First-principles data

HSE06 hybrid DFT predicts that the •Si≡O3 defect near the interface of SiO2 on Si-strained Si0.75Ge0.25(110) (in the amorphous SiO2, 4.3 Å away from interface 2) (remark: one site in one model; shallow levels aren't counted) has a stable charge state q at EF = EV (Si0.75Ge0.25) of 1 e and a favored charge state under n-type-limit conditions, EF = EC of Si0.75Ge0.25 of 0.00 e.
r2SCAN meta-GGA predicts that a vacant Si site near the interface between a pseudomorphic Si0.75Ge0.25 layer and its Si(001) substrate (2.1 Å into the Si0.75Ge0.25 from interface 1, site bonded to 4 Si) (remark: one site in one model; shallow levels aren't counted; a nearby site is lower; a lower state of another sort isn't counted) has a stable charge state q at EF = EV (Si0.75Ge0.25) of 0.00 e and a favored charge state under n-type-limit conditions, EF = EC of Si0.75Ge0.25 of -2 e.
TASK gives a Si dangling bond (backed by one Ge, one O and one Si) with added O near the interface of HfO2/SiO2 on Si0.75Ge0.25(001) strained to Si (interface 1 (upper (001) face of Si0.75Ge0.25 under SiO2), 0.6 Å into Si0.75Ge0.25) (remark: one site in one model; shallow levels aren't counted; a lower structure may be missing; the passivant also bonds to other atoms; the defect moves or rebonds away from this site) a stable charge state q at EF = EV (Si0.75Ge0.25) of 1 e and a favored charge state under n-type-limit conditions, EF = EC of Si0.75Ge0.25 of -1 e.